Computed values

| formula | system | theory | remark | result |
|---|---|---|---|---|
| Ti_2 on TiN(111) whose next N layer is fully replaced by O | energetically preferred 3D or upright adsorption geometry | r²SCAN+rVV10 | an idealized termination | min. d(Ti–Ti), intracluster 2.74 Å; shortest interatomic distance to O in the surface 1.90 Å; q_B(cluster) 1.66 e; net Hirshfeld spin moment of the cluster 3.0 Bohr magnetons; adhesion energy of the cluster to the support, without cluster relaxation energy (positive = attractive) 5.31 eV |
| Ti_5/α-cristobalite SiO2(101), F coverage 4.9 per nm² | most stable flat-lying geometry | r²SCAN+rVV10 | its magnetic state differs between methods; the flat form isn't level | min. d(Ti–Ti), intracluster 2.40 Å; shortest interatomic distance to O in the surface 2.10 Å; q_B(cluster) 1.95 e; net Hirshfeld spin moment of the cluster 5.8 Bohr magnetons; adhesion energy of the cluster to the support, without cluster relaxation energy (positive = attractive) 3.94 eV |
| Ti ad-cluster of 5 atoms on W(110) | most stable flat-lying geometry | r²SCAN+rVV10 | - | min. d(Ti–Ti), intracluster 2.78 Å; shortest interatomic distance to W in the surface 2.58 Å; q_B(cluster) 3.35 e; net Hirshfeld spin moment of the cluster 1.1 Bohr magnetons; adhesion energy of the cluster to the support, without cluster relaxation energy (positive = attractive) 19.44 eV |
| Ti_6 cluster on monolayer WSe2 | energetically preferred 3D or upright adsorption geometry | r²SCAN+rVV10 | the program warned about an electronic state | min. d(Ti–Ti), intracluster 2.41 Å; shortest interatomic distance to Se in the surface 2.45 Å; q_B(cluster) 2.69 e; net Hirshfeld spin moment of the cluster 1.5 Bohr magnetons; adhesion energy of the cluster to the support, without cluster relaxation energy (positive = attractive) 5.12 eV |
| 2-atom Ti cluster on single-layer hexagonal BN | most stable flat-lying geometry | r²SCAN+rVV10 | - | min. d(Ti–Ti), intracluster 1.99 Å; shortest interatomic distance to N in the surface 2.30 Å; q_B(cluster) 0.60 e; net Hirshfeld spin moment of the cluster 1.8 Bohr magnetons; adhesion energy of the cluster to the support, without cluster relaxation energy (positive = attractive) 1.32 eV |
| a 4-atom Ti cluster on Ti(0001) | lowest flat-lying form | PBEsol | the program warned about an electronic state; the slab's magnetism may be an artefact | min. d(Ti–Ti), intracluster 2.64 Å; shortest interatomic distance to Ti in the surface 2.55 Å; net Hirshfeld spin moment of the cluster 0.0 Bohr magnetons; adhesion energy of the cluster to the support, without cluster relaxation energy (positive = attractive) 13.39 eV |
| supported Ti_6 cluster on bare β-phase Mo2N(001) | energetically preferred 3D or upright adsorption geometry | PBEsol | - | min. d(Ti–Ti), intracluster 2.43 Å; shortest interatomic distance to N in the surface 1.95 Å; q_B(cluster) 3.21 e; net Hirshfeld spin moment of the cluster 0.0 Bohr magnetons; adhesion energy of the cluster to the support, without cluster relaxation energy (positive = attractive) 18.48 eV |
| Ti ad-cluster of 6 atoms on Al(111) | energetically preferred 3D or upright adsorption geometry | r²SCAN+rVV10 | - | min. d(Ti–Ti), intracluster 2.46 Å; shortest interatomic distance to Al in the surface 2.57 Å; net Hirshfeld spin moment of the cluster 7.1 Bohr magnetons; adhesion energy of the cluster to the support, without cluster relaxation energy (positive = attractive) 11.37 eV |
| Ti_6 cluster on the bare (0001) surface of θ-TaN with Ta as the outermost layer | energetically preferred 3D or upright adsorption geometry | PBEsol | - | min. d(Ti–Ti), intracluster 2.21 Å; shortest interatomic distance to Ta in the surface 2.60 Å; q_B(cluster) 1.78 e; net Hirshfeld spin moment of the cluster 0.5 Bohr magnetons; adhesion energy of the cluster to the support, without cluster relaxation energy (positive = attractive) 17.21 eV |
| Ti ad-cluster of 5 atoms on Ru(0001) | most stable flat-lying geometry | r²SCAN+rVV10 | the program warned about an electronic state | min. d(Ti–Ti), intracluster 3.07 Å; shortest interatomic distance to Ru in the surface 2.20 Å; q_B(cluster) 4.79 e; net Hirshfeld spin moment of the cluster 0.9 Bohr magnetons; adhesion energy of the cluster to the support, without cluster relaxation energy (positive = attractive) 22.47 eV |
| Ti_2 on β-Mo2N-structured tetragonal W2N(001), bare surface | most stable flat-lying geometry | PBEsol | the surface is metastable, as it has a lower form | min. d(Ti–Ti), intracluster 3.03 Å; shortest interatomic distance to N in the surface 1.91 Å; q_B(cluster) 1.60 e; net Hirshfeld spin moment of the cluster 0.0 Bohr magnetons; adhesion energy of the cluster to the support, without cluster relaxation energy (positive = attractive) 9.33 eV |
| Ti_4 on Si(111):CH3, one CH3 per outermost Si atom | energetically preferred 3D or upright adsorption geometry | r²SCAN+rVV10 | - | min. d(Ti–Ti), intracluster 2.46 Å; shortest interatomic distance to H in the surface 2.15 Å; net Hirshfeld spin moment of the cluster 5.4 Bohr magnetons; adhesion energy of the cluster to the support, without cluster relaxation energy (positive = attractive) 1.09 eV |
| Ti_2 cluster on the clean AlN(10-10) surface | most stable flat-lying geometry | r²SCAN+rVV10 | - | min. d(Ti–Ti), intracluster 2.97 Å; shortest interatomic distance to N in the surface 2.03 Å; q_B(cluster) 1.63 e; net Hirshfeld spin moment of the cluster 3.6 Bohr magnetons; adhesion energy of the cluster to the support, without cluster relaxation energy (positive = attractive) 5.88 eV |
| Ti_6 cluster on the clean ZrN(100) surface | most stable flat-lying geometry | r²SCAN+rVV10 | its magnetic state differs between methods | min. d(Ti–Ti), intracluster 2.72 Å; shortest interatomic distance to N in the surface 1.97 Å; q_B(cluster) 1.86 e; net Hirshfeld spin moment of the cluster 7.4 Bohr magnetons; adhesion energy of the cluster to the support, without cluster relaxation energy (positive = attractive) 17.25 eV |